BN (boron nitride) in #187, freestanding sheet, layer count 3
functional: LDA
electron affinity: 1.73 eV
experiment: BN (cubic, F-43m): electron affinity = -0.3 eV

(11-20) BrCl2Na3 surface in #187, film 6.0 angstroms in thickness
functional: HSE
ionization potential: 7.09 eV

(010) monoclinic ClKO3 surface in #11, film 8.4 angstroms in thickness
functional: PBE0@PBE
ionization potential: 8.09 eV

PdPtTe4 in #164, selenium substituting for tellurium (next to 3 Pt), 1 out of 16
functional: GGA-PBEsol
density of states within about 0.4 eV of the Fermi level: 0.435 states/eV per atom

Cd4Se3Te in #25, aluminum substituting for cadmium (next to 4 Se), Al doping level: 25%
functional: WC
remark: doubtful
net spin moment of the cell: 0.053 μB
largest spin moment on one atom: 0.014 μB

Au4CoCuSn2 in #107
functional: SevenNet-l3i5 (machine-learned potential)
volume: 18.0 Å³ per atom

6R-calcium disilicide in #166
functional: PBE+D3
density of states within about 0.2 eV of the Fermi level: 0.153 states/eV per atom

GeO4Si in #31
functional: LDA
computed smallest direct gap: 2.760 eV

Ge5P6Si, freestanding sheet
functional: SCAN
electron affinity: 3.85 eV

CuInO2 (copper indium oxide) in #156, (11-20) surface plane, film 5.2 angstroms in thickness
functional: GGA-PBE
surface energy: 0.61 J/m²

BC7Rb in #38
functional: GGA-PBEsol
volume: 13.8 Å³ per atom

AlAsGa3In2Sb5 in #8
functional: r²SCAN
mean distance from As to its 4 nearest neighbours: 2.570 Å
mean distance from Sb to its 4 nearest neighbours: 2.715 Å

(010) Al4Co3 surface in #8, film 6.8 angstroms in thickness
functional: GGA-PBEsol
computed band gap: 0.00 eV

CSTl2V in #187
functional: HSE
net magnetic moment: 0.20 μB per atom

WSiC2 in R3m, (11-20) surface, 9.3 Å film
functional: WC
density of states within about 0.2 eV of the Fermi level: 0.398 states/eV per atom

NbS8TaW2 in #25, bismuth substituting for sulfur (next to 1 Ta and 2 W), Bi doping level: 12.5%
functional: r²SCAN
density of states within about 0.4 eV of the Fermi level: 0.360 states/eV per atom